Crystal; Symmetry; System; Theory; Remark; Result
solid NiF2; P42/mnm; etch reaction NiF2(s) + 2 pyridine(g) → NiF2(py)2(g) (py = pyridine); r²SCAN+rVV10; "a structure isn't fully relaxed; another spin state is close in energy"; total reaction energy per atom removed 0.60 eV
reaction Zr(CH3CH(CH2)CH3)CpCl2* + H* → ZrCpCl2* + CH3CH(CH3)CH3* on Al-terminated D023-ZrAl3(110); -; -; harmonic transition-state theory on RPBE//rev-vdW-DF2; -; "log10 k_fwd (s⁻¹ per site, unit coverages) at 200 °C 9.1; log10 k_fwd (s⁻¹ per site, unit coverages) at 300 °C 9.8; log10 k_fwd (s⁻¹ per site, unit coverages) at 400 °C 10.4; log10 of the reverse rate coefficient in s⁻¹ per surface site at 300 °C, for unit coverages of the reacting species -5.4"